Simulation summary

GAM run on As1 Si5 Y8 [I-4], V_Si⁰ (site 2 of 2), 28-atom cell, from the pure elements (remark: doubtful: it includes the strain energy of another functional's geometry) finished: defect formation energy = 1.81 eV
HSEsol run on C5 Nb5 Zr1 [P-1], Hf_Nb (site 2 of 3), 1 in 15 finished: N(E) within ~0.4 eV of EF = 0.290 states/eV per atom